Calculated properties

HSE06 ΔSCF on r2SCAN+rVV10 geometries predicts that an N atom (bonded to 2 C, and to Si of the surface) of intact adsorbed pyridine on F–Si(111) (one Si–F bond per top-layer atom) (coverage 0.87 per nm²) (remark: not checked against measurements; an idealized termination) has a core-level binding-energy shift of N 1s with respect to N bonded to 2 C in pyridine vapor of 2.51 eV.
rev-vdW-DF2 gives SiHCl3 adsorbed on Ni-terminated δ-Ni2Si(100) (axes b < a < c) precovered with 2.9 CH2CHCH2 per nm² (1.05 nm² cell) (remark: the layer rearranges into a higher form than its reference, and a lower one may exist; a pose with a barely broken bond is lower; an adsorbed state may be short-lived) a net Bader charge of the adsorbate of -0.28 e, a ΔWF on adsorption of 0.53 eV and a highest harmonic vibrational frequency of the adsorbate of 1841 cm-1.
LAK on r2SCAN geometries predicts that an In atom (bonded to 6 O; 2.98 Å from the defect) at interstitial H (charge -1; as a hydroxyl; nearest metals Zn at 2.3 Å, Zn at 2.4 Å, Ga at 2.6 Å, In at 2.6 Å and In at 3.0 Å) in amorphous In-Ga-Zn-O (In:Ga:Zn = 1:3:2) (remark: such values missed their lab check, which had only other elements; a learned potential made the glass; metals trap two of the electrons, and in HSE06 such forms are almost never as stable as charge +1) has a ¹¹⁵In quadrupolar coupling constant C_Q of -112 MHz.
HSE06 + one-dimensional multiphonon theory gives nitrogen-site phosphorus (P_N) in AlN (net spin 0 μB at charge +2 and 1 μB at charge +1, in a metastable form at charge +2) (remark: a lower electronic state was found; one vibration describes it poorly; other routes probably dominate; such values missed their lab check badly, and real capture can be far faster) an electron capture cross-section σ_n at 300 K via direct multiphonon emission, defect charge q = +2 before capture of 4.1e-22 cm², an electron capture cross-section σ_n at 150 K via direct multiphonon emission, defect charge q = +2 before capture of 3.1e-22 cm², an electron capture cross-section σ_n at 450 K via direct multiphonon emission, defect charge q = +2 before capture of 9.9e-22 cm², an electron capture coefficient C_n at 300 K by direct multiphonon capture, initial charge state +2 of 8.7e-15 cm³/s and an E_a of the electron capture cross section around 300 K, defect initially in charge state +2 of 0.04 eV.
r2SCAN+rVV10 gives the band of the rock of CH2 bonded to C and N (mixed with the rock of CH3 bonded to C; 2 modes per cell) at the reacting site after the step O-H* + SiMe3(NEt2) → O-SiMe2(NEt2)* + CH4 on amorphous SiO2 surface with 4.1 OH groups per nm² (1.5 nm² cell) (remark: not checked against measurements; one small patch, and a learned potential made the glass; the product may have lower forms) an infrared band strength per cell for out-of-plane polarisation of 3.4 km/mol.
RPBE predicts that CSi (F-43m) (in biaxial tension in (111), equal strains in the plane, free along its normal) has an in-plane Cauchy stress (σ_1 + σ_2)/2 under 12% biaxial strain of 38.1 GPa, an in-plane Cauchy stress (σ_1 + σ_2)/2 under 14% biaxial strain of 40.3 GPa, an in-plane Cauchy stress (σ_1 + σ_2)/2 under 16% biaxial strain of 41.6 GPa, an in-plane Cauchy stress (σ_1 + σ_2)/2 under 18% biaxial strain of 42.2 GPa, an in-plane Cauchy stress (σ_1 + σ_2)/2 under 20% biaxial strain of 42.3 GPa and an in-plane Cauchy stress (σ_1 + σ_2)/2 under 22% biaxial strain of 42.0 GPa.
rev-vdW-DF2 predicts that I loss from SiI3OCH3* to give SiI2OCH3* and I* on the Si-terminated (10-12) facet of NbSi2 already carrying 11.7 O adatoms per nm² (1.53 nm² cell) (remark: this method missed its lab check on clean surfaces' barriers; the layer has a lower arrangement that the search missed; the surface itself rearranges; the layer rearranges into a higher form than its reference, and a lower one may exist; may include a further rebuilding of the surface; it binds differently on the clean surface) has a coverage-induced shift of the transition-state energy from its clean-surface value, both relative to the gas phase of 0.62 eV.
LAK on r2SCAN geometries gives an O vacancy holding one H (charge 0; with one electron trapped on metals) in amorphous In-Ga oxide (In:Ga = 2:1) (remark: not checked against measurements; a learned potential made the glass; such forms are almost never the stable ones; most sites may ionize in a larger cell; some sites aren't minima in HSE06; some sites have a separate and much higher structure than the next lower charge's) an average overall EPR linewidth (standard deviation) from In, Ga and H hyperfine interactions for 6 sites of 386.2 mT, a narrowest overall EPR linewidth (standard deviation) from In, Ga and H hyperfine interactions across 6 sites of 97.0 mT, a total In, Ga and H hyperfine broadening of the ESR signal (1σ), highest of 6 sites of 581.0 mT and a 1σ spread over 6 sites in the rms width of the full EPR spectrum due to In, Ga and H hyperfine splittings of 175.7 mT.
r2SCAN+rVV10 gives a reconstructed hydroxylated tetragonal SrTiO3(001), SrO-terminated, with OH bridging two Sr and lattice OH, after replacing 6.6 OH per nm² by F (1.21 nm² cell) (remark: from a provisional projection) a back-bond strength as mean ICOHP before modification, Sr–O bonds that stay intact at surface Sr bonding to 2 added F of -0.66 eV and a final-state average ICOHP of the unbroken back bonds to O of surface Sr atoms having 2 added F neighbors of -0.63 eV.
r2SCAN molecular dynamics gives the recoil ejection of WO from the surface of clean W(110) surface after addition of 4.7 O/nm² (kick along the outward normal to the group WO as a whole with ligands that it shared with its neighbours, which has 10 W-W, 1 W-O and 2 O-W bonds to the surface and whose W lies 1.15 Å below the highest atom, 0.85 nm² cell at 0 K, one trajectory after a recoil of 16.07 eV, the departing fragment being the kicked atoms with any ligands that hung on them, less any that have broken away) a maximum force holding the departing fragment back of 6.01 eV/Å and a height gained by the departing fragment at the maximum pull-back force of 0.47 angstrom.
r2SCAN+rVV10 gives trisilylamine adsorbed on bare hexagonal La2O3(0001) (coverage 0.83 per nm², intact) a surface deformation energy of 1.38 eV, an adsorbate deformation energy of 5.08 eV, an interaction energy of adsorbate and substrate frozen in their adsorbed geometries of -7.85 eV and a nonlocal dispersion contribution to the adsorption energy of -0.59 eV.
harmonic transition-state theory on rev-vdW-DF2 gives the reaction TaI2* → TaI* + I* on Al-terminated Al3Ta(110) precovered with 17.2 Al per nm² (1.4 nm² cell) (remark: this method missed its lab check on clean surfaces' barriers; the surface itself rearranges; an adsorbed state may be short-lived; the products may have a lower form, or attract) a log₁₀(k_−1/s⁻¹), reverse step, per site with θ = 1 for each reacting adsorbate, T = 300 °C of 13.1.
detailed balance with unit sticking on optB88-vdW//rev-vdW-DF2 gives AlH2I adsorbate on NiAl(100), Al-terminated (remark: the same calculation in rev-vdW-DF2 missed its lab check on binding energies) a log10 of the desorption rate constant in s⁻¹ at 200 °C of -11.8, a log10 of the desorption rate constant in s⁻¹ at 300 °C of -6.7 and a log10 of the desorption rate constant in s⁻¹ at 400 °C of -3.2.
rev-vdW-DF2 predicts that the elementary step N2O* → N2* + O* on O-covered Mo(110) with 10.7 preadsorbed O atoms per nm² (1.12 nm² cell) (remark: this method missed its lab check on clean surfaces' barriers; the layer has a lower arrangement that the search missed; the layer rearranges into a higher form than its reference, and a lower one may exist) has a reverse E_a relative to isolated adsorbed products of 3.13 eV and an E_TS − E(gas-phase reactant) of -1.59 eV.
optB88-vdW//rev-vdW-DF2 predicts that the reaction Ru(dmbd)(CO)3* → Ru(CO)3* + dmbd* on Ru(10-15) precovered with 11.8 H per nm² (1.69 nm² cell, dmbd: 2,3-dimethylbutadiene) (remark: the same calculation in rev-vdW-DF2 missed its lab check on clean surfaces' barriers; DFT didn't follow the whole path) has an E_TS − E(gas-phase reactant) of -1.73 eV.
r²SCAN gives an O atom (bonded to 1 In, 1 Ga and 1 Zn at 1.84 to 2.20 Å) (the lower in coupling of 2 such) in amorphous InGaZnO4 (cooled at 3 K/ps) (defect-free, quenched sample 6) (remark: such values missed their lab check; a learned potential made the glass; the sign means little, as η is near 1) a ¹⁷O QCC (C_Q) of -2.97 MHz and a η_Q of 0.95.
a mean-field microkinetic model on rev-vdW-DF2 (worse than guessing on published processes) gives thermal ALD of Mo3Si on Si-terminated Mo3Si(110) from Mo((CH3)3CN)2(N(CH3)2)2, then Si2H6 (doses: 10 Pa for 2 s then 100 Pa for 10 s, with 5 s purges) (remark: this model missed its lab check; growth from the precursor alone may be false; the model has no sink for the precursor's carbon, so any that stays limits growth; saturation is unsure, as dense layers rebuild the surface; unlimited, CVD-like growth from an endless supply of gas, off the film's composition, with solid C favoured; the precursor alone deposits more if its residues can form a compound) a net growth per cycle (GPC) of Mo at 400 °C of 87 atoms/nm² and a net growth per cycle (GPC) of Si at 400 °C of 170 atoms/nm².
r2SCAN on HSE06 geometries gives Lu on Hf's site next to interstitial Cu in monoclinic HfO2 (P21/c) (charge +1, spin 1/2, about C1 symmetry, nucleus: O with 1 Cu at 1.91 Å and 3 Hf at 2.13 to 2.19 Å, 1.91 Å from the atom with the most spin) (remark: in a test radical the isotropic part was over 25% off the all-electron value) an a_iso(¹⁷O) of -36.8 MHz and an electron–nuclear dipolar coupling constant T for ¹⁷O (A∥ = A_iso + 2T) of -18.7 MHz.
optB88-vdW//rev-vdW-DF2 gives CH2CCHCCH adsorbed on Al/Cu-terminated η2-CuAl(001) (axes b < c < a) (remark: the same calculation in rev-vdW-DF2 missed its lab check) a chemisorption or physisorption energy (negative if bound) of -3.25 eV and a formation energy relative to CH4(g) and H2(g) of 5.98 eV.
HSE predicts that a Ge monovacancy in the vicinity of the Si0.75Ge0.25(110)/SiO2 interface with Si0.75Ge0.25 epitaxially strained to Si (6.8 Å into the Si0.75Ge0.25 from interface 1, at a site bonded to 1 Ge + 3 Si) (remark: one site in one model; this method missed its lab check) has an a_iso (29Si, atom with the most spin, q = -1) of -352.9 MHz.
GGA-PBEsol gives CdS (F-43m) (in shear on (111) along [11-2], other stresses relaxed) a shear stress (true) at 21% applied shear strain of 1.65 GPa, a shear stress (true) at 24.5% applied shear strain of 1.78 GPa, a shear stress (true) at 28% applied shear strain of 1.89 GPa, a shear stress (true) at 31.5% applied shear strain of 1.99 GPa, a shear stress (true) at 35% applied shear strain of 2.09 GPa and a shear stress (true) at 38.5% applied shear strain of 2.17 GPa.
r²SCAN predicts that Mo_Ru at the Σ3 (111)[1-10] STGB in CsCl-type RuAl (one solute atom per 0.62 nm²) (remark: not checked against measurements; may depend strongly on the coverage; the fracture surfaces are metastable) has an effect of solute on work of separation, per solute atom, Rice-Wang (positive = cohesion-enhancing, negative = embrittling), ground-state solute site on either fracture surface of -1.07 eV, a change in work of separation per unit area (solute at its most stable site on either fracture surface) of -0.28 J m⁻² and a surface segregation energy from a substitutional site in bulk RuAl, solute at its most stable site on either fracture surface (negative if bound) of -1.84 eV.
r2SCAN+rVV10 predicts that (Ca, Hf) co-doped layered hexagonal AlN with 16.7% Ca and 16.7% Hf on the cation sites, layers held flat (clamped to the wurtzite phase's (0001) plane at 0% biaxial strain, one quasi-random Al32Ca8Hf8N48 cell) (remark: not checked against measurements) has an energy difference from the wurtzite film, E − E_film(wurtzite) of 312.6 meV per formula unit.
transition-state theory with Eckart tunneling on ωB97M-V//ωB97X-D3(BJ) gives the gas-phase ligand exchange Rh(CH2CHCH2)3 + Al(N(CH3)2)3 → Rh(CH2CHCH2)2(N(CH3)2) + Al(CH2CHCH2)(N(CH3)2)2 (remark: not checked against measurements; in ωB97M-V at 300 °C it's limited by the products' separation, so only an upper bound) a log₁₀ of the rate coefficient in cm³ molecule⁻¹ s⁻¹ at 100 °C in the high-pressure limit of -30.0, a log₁₀ of the rate coefficient in cm³ molecule⁻¹ s⁻¹ at 200 °C in the high-pressure limit of -25.3, a log₁₀ of the rate coefficient in cm³ molecule⁻¹ s⁻¹ at 300 °C in the high-pressure limit of -22.3 and a log₁₀ of the rate coefficient in cm³ molecule⁻¹ s⁻¹ at 400 °C in the high-pressure limit of -20.5.
HSE06 on r2SCAN geometries gives an In atom (bonded to 6 O; 3.37 Å from the defect) at interstitial H (charge +1; as a hydroxyl; nearest metals Zn at 2.4 Å, Zn at 2.5 Å, Zn at 2.6 Å, Zn at 2.7 Å and In at 2.7 Å) in a-In-Zn-O (cation ratio In:Zn = 1:2) (remark: such values missed their lab check, which had only other elements; a learned potential made the glass) a ¹¹⁵In quadrupolar coupling constant C_Q of 285 MHz.
r2SCAN on HSE06 geometries predicts that Ga on Zr's site next to Ge on Zr's site in monoclinic ZrO2 (P21/c) (charge 0, spin 1/2, about C1 symmetry, nucleus: Zr with 7 O at 2.04 to 2.37 Å, 4.83 Å from the atom with the most spin) (remark: a lower, rearranged state exists; the isotropic part lacks core polarization; in a test radical the isotropic part was over 25% off the all-electron value) has a ⁹¹Zr dipolar hyperfine term T (A∥ = a_iso + 2T) of -0.27 MHz.
LAK ΔSCF on r2SCAN geometries gives an O atom (of a hydroxyl; neighbours Ga at 1.97 Å (which has 4 O), In at 2.34 Å (5 O), In at 2.64 Å (6 O); H at 0.986 Å; 0.99 Å from the defect) at an O vacancy holding two H (charge +2; as one H on metal and a hydroxyl; the missing O was bonded to 2 In and 2 Ga; nearest metals Ga at 1.8 Å, In at 2.4 Å, Ga at 2.4 Å, In at 2.4 Å and Ga at 3.4 Å) in a-In-Ga-O (cation ratio In:Ga = 3:1) (remark: a learned potential made the glass; without the cell's charged background, about 0.2 eV higher per unit of positive charge) a core-electron binding energy shift ΔCEBE of O 1s from the O mean in the defect-free film of 2.09 eV.
r2SCAN-D4/SMD//B3LYP-D4 gives the aqueous HfF3-OHf(OH)3 + HF2⁻ reaction (Hf–O cleavage, HfO2 cluster model) (3 further explicit waters, etchant at 1 mol/L, an alternative to the lowest path found, a path on which the metal first binds the new group) (remark: this method missed its lab check; the metal has fewer neighbors than in many solids, so may react far more easily than its film; the metal may hold too few waters; ωB97M-V's barriers on metals are below measured ones; forms with a further bridge, which can be much lower, were left out) an overall free-energy barrier ΔG‡ (25 °C, largest climb from the reactants or any earlier minimum) of 54.0 kJ mol⁻¹.
r2SCAN ΔSCF on r2SCAN+rVV10 geometries gives a C atom (in C2H5S; bonded to 3 H and C) of reacted EtSH (split into C2H5S (on Zn) and H2O (with OH from the slab, with no bond to the surface)) on hydroxylated wurtzite ZnO(10-10), with 3.0 terminal OH, 3.0 bridging OH and 3.0 H2O per nm² (coverage 0.75 per nm²) (remark: not checked against measurements; other products may be lower) a C 1s core-level shift vs. C bonded to 3 H and C in gaseous EtSH of -1.64 eV, an initial-state part of the C 1s shift (relative to C bonded to 3 H and C in gaseous EtSH) of -0.33 eV and a final-state (screening) part of the C 1s shift (relative to C bonded to 3 H and C in gaseous EtSH) of -1.31 eV.
r2SCAN on HSE06 geometries predicts that copper on a lattice site (Cu_Ge) in Ge (at the measured lattice, charge -2, spin 1/2, about Cs symmetry, nucleus: Ge with 1 Cu at 2.35 Å and 3 Ge at 2.44 to 2.46 Å, with the most spin) (remark: probably depends on the cell's size; sensitive to the k-mesh) has a net unpaired spin inside the atomic Voronoi polyhedron of 0.152 electrons.
r²SCAN predicts that an extra Cl atom in amorphous W4N (in one cell, at the highest saddle of the easiest endless path, with nearby atoms W 2.25, W 2.28, W 2.40, W 2.47 Å away) (remark: a learned potential made the glass) has an AIM charge of Cl of -0.85 e, an estimated chlorine partial volume v_Cl of 19.8 Å3 and a maximum atomic displacement in the host (occurring for W) of 0.81 angstrom.
G0W0@ωB97X-D3(BJ)//ωB97X-D3(BJ) predicts that gaseous Ru(CO)2(PMe3) (name: dicarbonyl(trimethylphosphine)ruthenium) (remark: not checked against measurements) has a negative of the energy of occupied level 19 relative to vacuum, counted from the highest, degenerate levels grouped of 18.0 eV, a negative of the energy of occupied level 20 relative to vacuum, counted from the highest, degenerate levels grouped of 18.4 eV, a negative of the energy of occupied level 21 relative to vacuum, counted from the highest, degenerate levels grouped of 23.0 eV, a negative of the energy of occupied level 22 relative to vacuum, counted from the highest, degenerate levels grouped of 24.8 eV, a negative of the energy of occupied level 23 relative to vacuum, counted from the highest, degenerate levels grouped of 32.9 eV and a negative of the energy of occupied level 24 relative to vacuum, counted from the highest, degenerate levels grouped of 33.6 eV.